First-principles data

ordered Sn0.5Si0.5C [#25] by DFT (LDA) (remark: doubtful: it includes the strain energy of another functional's geometry) -> enthalpy of formation 0.72 eV atom⁻¹
Ni2Fe2Co2Pd [#6], Pm order with 42% unlike pairs by DFT-HSE06 (remark: doubtful: it includes the strain energy of another functional's geometry) -> enthalpy of formation -0.09 eV atom⁻¹
Ru3As [Pm-3n] by DFT-HSE06 (remark: doubtful: it includes the strain energy of another functional's geometry) -> enthalpy of formation 0.53 eV atom⁻¹
TiBi2Sb [Cmc21] by DFT-r2SCAN -> enthalpy of formation -0.08 eV atom⁻¹
MnFe5Al4 [#123] by WC (remark: doubtful: it includes the strain energy of another functional's geometry) -> enthalpy of formation -0.28 eV atom⁻¹
BaIr2Ga5 [#71] by DFT-HSE06 -> enthalpy of formation -0.60 eV atom⁻¹
GeSi4C [P3m1] by rev-vdW-DF2 -> enthalpy of formation 0.36 eV atom⁻¹
Cu2Se3 [#166] by rMS-RPBEl (remark: doubtful: it includes the strain energy of another functional's geometry) -> enthalpy of formation 0.11 eV atom⁻¹
TiRuPt2Si5 [P3m1] by r²SCAN-L (remark: doubtful: it includes the strain energy of another functional's geometry) -> enthalpy of formation -0.42 eV atom⁻¹
Pt2VTeSe5 [#8] by DFT-HSE06 (remark: doubtful: it includes the strain energy of another functional's geometry) -> enthalpy of formation -0.53 eV atom⁻¹
ScPbSe3 [#36] by MS-B86bl (remark: doubtful: it includes the strain energy of another functional's geometry) -> enthalpy of formation -0.91 eV atom⁻¹
Co2PdFe9 [#123] by AM05 (remark: doubtful: it includes the strain energy of another functional's geometry) -> enthalpy of formation 0.03 eV atom⁻¹